Simulation summary

Q: What does the study of a defect in HSE06 (with r²SCAN's lattice and size correction) give for a substitutional Nb impurity at the La site in cubic lanthana?
A: The donor level below the CBM (HSE06) is 0.87 eV, the defect acceptor ionization energy EA − EV calculated with HSE06 is 4.44 eV and the distance of the deepest charge transition level from the closer band edge, calculated with HSE06 is 1.22 eV.

Q: What does the study of a defect in HSE06 (with r²SCAN's lattice and size correction) give for a substitutional vanadium impurity at the Hf site in monoclinic hafnia?
A: The donor level below the CBM (HSE06) is 4.25 eV, the defect acceptor ionization energy EA − EV calculated with HSE06 is 2.30 eV and the distance of the deepest charge transition level from the closer band edge, calculated with HSE06 is 2.30 eV.

Q: What does the study of a defect in HSE06 (with r²SCAN's lattice and size correction) give for a substitutional Ga impurity at the Ca site in tetracalcium phosphate (TTCP)?
A: The donor level below the CBM (HSE06) is 2.35 eV, the defect acceptor ionization energy EA − EV calculated with HSE06 is 3.89 eV and the distance of the deepest charge transition level from the closer band edge, calculated with HSE06 is 2.35 eV.

Task: estimate the the study of a defect in HSE06 (with r²SCAN+rVV10's lattice and size correction) result for a substitutional Li impurity at the Hg site in Cd2HgS3 (Cc).
Answer: donor level below the CBM (HSE06) 1.19 eV, defect acceptor ionization energy EA − EV calculated with HSE06 0.33 eV and distance of the deepest charge transition level from the closer band edge, calculated with HSE06 0.33 eV

Task: estimate the the study of a defect in HSE06 (with r²SCAN+rVV10's lattice and size correction) result for a substitutional Sc impurity at the Mg site in Mg4Se3S (R3m).
Answer: donor level below the CBM (HSE06) 0.60 eV and distance of the deepest charge transition level from the closer band edge, calculated with HSE06 0.60 eV

Q: What does the study of a defect in HSE06 (with r²SCAN+rVV10's lattice and size correction) give for an As-on-Ga antisite defect in GaInAsP (R3m)?
A: The donor level below the CBM (HSE06) is 0.56 eV and the distance of the deepest charge transition level from the closer band edge, calculated with HSE06 is 0.17 eV.

Q: What does the study of a defect in HSE06 (with r²SCAN's lattice and size correction) give for a substitutional Cr impurity at the Ga site in gallium nitride (GaN)?
A: The donor level below the CBM (HSE06) is 1.13 eV, the defect acceptor ionization energy EA − EV calculated with HSE06 is 3.05 eV and the distance of the deepest charge transition level from the closer band edge, calculated with HSE06 is 1.13 eV.

Task: estimate the the study of a defect in HSE06 (with r²SCAN's lattice and size correction) result for a substitutional vanadium impurity at the Zr site in Zr7O11N2 (P1).
Answer: donor level below the CBM (HSE06) 3.84 eV, defect acceptor ionization energy EA − EV calculated with HSE06 1.42 eV and distance of the deepest charge transition level from the closer band edge, calculated with HSE06 1.42 eV

Task: estimate the a hydrogen-like model (on r²SCAN's band mass) result for Sn on Cd's site in CdIn2SnAs4 (I-42m) (remark: a hydrogen-like estimate).
Answer: donor level below the CBM (HSE06) 0.00 eV and distance of the deepest charge transition level from the closer band edge, calculated with HSE06 0.01 eV

Task: estimate the the study of a defect in HSE06 (with r²SCAN+rVV10's lattice and size correction) result for the F interstitial in SnHgAg2TeS3 (Cm).
Answer: donor level below the CBM (HSE06) 0.50 eV, defect acceptor ionization energy EA − EV calculated with HSE06 0.25 eV and distance of the deepest charge transition level from the closer band edge, calculated with HSE06 0.25 eV

Q: What does the study of a defect in HSE06 (with r²SCAN's lattice and size correction) give for a substitutional Rb impurity at the Ba site in Y2Ba2O5 (C2/m)?
A: The donor level below the CBM (HSE06) is 3.66 eV, the defect acceptor ionization energy EA − EV calculated with HSE06 is 0.70 eV and the distance of the deepest charge transition level from the closer band edge, calculated with HSE06 is 0.70 eV.

Task: estimate the the study of a defect in HSE06 (with r²SCAN+rVV10's lattice and size correction) result for a substitutional Sb impurity at the Cd site in Cd8Te7Se (F-43m).
Answer: donor level below the CBM (HSE06) 0.09 eV and distance of the deepest charge transition level from the closer band edge, calculated with HSE06 0.09 eV

Task: estimate the the study of a defect in HSE06 (with r²SCAN+rVV10's lattice and size correction) result for Ti on Bi's site in Ca2Bi10O17 (P1).
Answer: donor level below the CBM (HSE06) 1.08 eV, defect acceptor ionization energy EA − EV calculated with HSE06 2.53 eV and distance of the deepest charge transition level from the closer band edge, calculated with HSE06 1.08 eV

Task: estimate the the study of a defect in HSE06 (in r²SCAN+rVV10's lattice) result for a substitutional W impurity at the Sb site in BiSb3Te6 (R3m).
Answer: donor level below the CBM (HSE06) 0.47 eV

Q: What does the study of a defect in HSE06 (with r²SCAN's lattice and size correction) give for a substitutional Te impurity at the C site in 3C-silicon carbide (F-43m)?
A: The donor level below the CBM (HSE06) is 0.05 eV and the distance of the deepest charge transition level from the closer band edge, calculated with HSE06 is 0.36 eV.

Q: What does the study of a defect in HSE06 (with r²SCAN+rVV10's lattice and size correction) give for the As interstitial in Zn2CdMgSe4 (I-42m)?
A: The donor level below the CBM (HSE06) is 1.17 eV, the defect acceptor ionization energy EA − EV calculated with HSE06 is 1.73 eV and the distance of the deepest charge transition level from the closer band edge, calculated with HSE06 is 1.17 eV.

Q: What does a hydrogen-like model (on r²SCAN+rVV10's band mass) give for In vacancy in HgInAsSe (R3m) (remark: a hydrogen-like estimate)?
A: The donor level below the CBM (HSE06) is 0.00 eV and the distance of the deepest charge transition level from the closer band edge, calculated with HSE06 is 0.00 eV.

Q: What does a hydrogen-like model (on r²SCAN's band mass) give for a substitutional Nb impurity at the Sn site in SnZn2GeN4 (Pmn21) (remark: a hydrogen-like estimate)?
A: The donor level below the CBM (HSE06) is 0.02 eV and the distance of the deepest charge transition level from the closer band edge, calculated with HSE06 is 0.02 eV.

Q: What does the study of a defect in HSE06 (in r²SCAN+rVV10's lattice) give for a substitutional P impurity at the Te site in ZnCd4Te5 (R3m)?
A: The donor level below the CBM (HSE06) is 1.39 eV, the defect acceptor ionization energy EA − EV calculated with HSE06 is 0.20 eV and the distance of the deepest charge transition level from the closer band edge, calculated with HSE06 is 0.20 eV.

Q: What does the study of a defect in HSE06 (with r²SCAN+rVV10's lattice and size correction) give for interstitial Zn in 2H-MoS2 (P63/mmc)?
A: The donor level below the CBM (HSE06) is 0.52 eV and the distance of the deepest charge transition level from the closer band edge, calculated with HSE06 is 0.61 eV.

Task: estimate the a hydrogen-like model (on r²SCAN's band mass) result for the Ga interstitial in zinc-blende cadmium sulphide (remark: a hydrogen-like estimate).
Answer: donor level below the CBM (HSE06) 0.03 eV

Q: What does the study of a defect in HSE06 (with r²SCAN's lattice and size correction) give for Mn on Ga's site in beta-Ga2O3 (C2/m)?
A: The donor level below the CBM (HSE06) is 2.14 eV, the defect acceptor ionization energy EA − EV calculated with HSE06 is 3.32 eV and the distance of the deepest charge transition level from the closer band edge, calculated with HSE06 is 2.07 eV.

Task: estimate the the study of a defect in HSE06 (with r²SCAN+rVV10's lattice and size correction) result for a substitutional As impurity at the C site in C6O3N6 (P63/m).
Answer: donor level below the CBM (HSE06) 2.58 eV, defect acceptor ionization energy EA − EV calculated with HSE06 2.97 eV and distance of the deepest charge transition level from the closer band edge, calculated with HSE06 1.05 eV

Task: estimate the the study of a defect in HSE06 (with r²SCAN's lattice and size correction) result for a substitutional Sn impurity at the Al site in WAl2O6 (P-31m).
Answer: donor level below the CBM (HSE06) 0.59 eV and distance of the deepest charge transition level from the closer band edge, calculated with HSE06 0.59 eV